Simulation summary

DFT-PBEsol run on Mg2HgZnTe4 in R3m, No. 160 finished: me* = 0.07 m₀
SG4 run on BaCaCdP2 in Cmc2_1, No. 36, fixed BaCaZnP2 cell finished: me* = 0.35 m₀
MS0 run on CaV2O6 in C2/m, -1% uniaxial strain along [010] (remark: doubtful) finished: me* = 6.52 m₀
DFT-HSE06 run on AgC2N3 in Cmcm, +1% uniaxial strain along [001] finished: me* = 0.43 m₀